First-principles data

Formula  Case  Functional  Ta–O nearest-neighbour bond length for charge 0 [angstrom]
Y₃Al₅O₁₂ garnet  Ta interstitial (Taᵢ)  HSE  1.92